| Formula | Symmetry | Theory | Result |
|---|---|---|---|
| C10H18N2O7Zn | P-1 | r2SCAN+rVV10 | effective mass of electrons in the layer plane 11 m_0; electron density-of-states effective mass 5.3 m_0; N_C (300 K) 3.1e+20 cm⁻³; splitting between the lowest and second-lowest conduction bands 0.02 eV; m_h* 13 m_0; hole eff. mass (in-plane) 12 m_0 |
| PS2ScSe2 | P-1 | r2SCAN+rVV10 | effective mass of electrons in the layer plane 0.75 m_0; electron density-of-states effective mass 1.7 m_0; N_C (300 K) 5.8e+19 cm⁻³; splitting between the lowest and second-lowest conduction bands 0.55 eV; m_h* 1.6 m_0; hole eff. mass (in-plane) 1.4 m_0 |
| Br3Yb | C2/m | r2SCAN+rVV10 | effective mass of electrons in the layer plane 18 m_0; electron density-of-states effective mass 8.5 m_0; N_C (300 K) 6.2e+20 cm⁻³; energy separation to the next conduction band of the same spin 4.27 eV; m_h* 2.1 m_0; hole eff. mass (in-plane) 1.7 m_0 |
| UI3Cl | C2/m | r2SCAN+rVV10 | effective mass of electrons in the layer plane 2.9 m_0; electron density-of-states effective mass 2.1 m_0; N_C (300 K) 7.9e+19 cm⁻³; energy separation to the next conduction band of the same spin 0.12 eV; E_CBM(opposite spin) − E_CBM 1.04 eV; m_h* 11 m_0 |
| F2Pd | Pbca | r2SCAN | effective mass of electrons in the layer plane 3.9 m_0; electron density-of-states effective mass 7.8 m_0; N_C (300 K) 5.5e+20 cm⁻³; splitting between the lowest and second-lowest conduction bands 0.00 eV; m_h* 4.0 m_0; hole eff. mass (in-plane) 4.2 m_0 |
| Br2CdI2Pb | C2/m | r2SCAN+rVV10 | effective mass of electrons in the layer plane 0.53 m_0; electron density-of-states effective mass 0.82 m_0; N_C (300 K) 1.9e+19 cm⁻³; splitting between the lowest and second-lowest conduction bands 0.24 eV; m_h* 1.1 m_0; hole eff. mass (in-plane) 0.90 m_0 |
| C10H8CuN2O6V2 | P-1 | r2SCAN+rVV10 | effective mass of electrons in the layer plane 21 m_0; electron density-of-states effective mass 7.4 m_0; N_C (300 K) 5.1e+20 cm⁻³; energy separation to the next conduction band of the same spin 0.01 eV; E_CBM(opposite spin) − E_CBM 0.85 eV; effective hole mass for density of states calculations 13 m_0 |
| MnHAsO4·H2O | P21 | r2SCAN+U+rVV10 | effective mass of electrons in the layer plane 0.46 m_0; electron density-of-states effective mass 0.45 m_0; N_C (300 K) 7.6e+18 cm⁻³; energy separation to the next conduction band of the same spin 0.44 eV; E_CBM(opposite spin) − E_CBM 0.00 eV; m_h* 2.9 m_0 |
| SiTe2 | P21/c | r2SCAN+rVV10 | effective mass of electrons in the layer plane 0.60 m_0; electron density-of-states effective mass 0.75 m_0; N_C (300 K) 1.6e+19 cm⁻³; splitting between the lowest and second-lowest conduction bands 0.16 eV; m_h* 0.67 m_0; hole eff. mass (in-plane) 0.70 m_0 |
| KNaSnS2 | C2/m | r2SCAN+rVV10 | effective mass of electrons in the layer plane 0.47 m_0; electron density-of-states effective mass 0.88 m_0; N_C (300 K) 2.1e+19 cm⁻³; splitting between the lowest and second-lowest conduction bands 0.33 eV; m_h* 3.4 m_0; hole eff. mass (in-plane) 2.5 m_0 |
| ulexite (NaCaB5O6(OH)6·5H2O) | - | r2SCAN+rVV10 | effective mass of electrons in the layer plane 0.61 m_0; electron density-of-states effective mass 0.61 m_0; N_C (300 K) 1.2e+19 cm⁻³; splitting between the lowest and second-lowest conduction bands 1.06 eV; m_h* 28 m_0; effective hole mass for density of states calculations 13 m_0 |
| BrCdIO2Pb2 | Cm | r2SCAN+rVV10 | effective mass of electrons in the layer plane 0.35 m_0; electron density-of-states effective mass 0.81 m_0; N_C (300 K) 1.8e+19 cm⁻³; splitting between the lowest and second-lowest conduction bands 0.61 eV; m_h* 1.3 m_0; hole eff. mass (in-plane) 1.2 m_0 |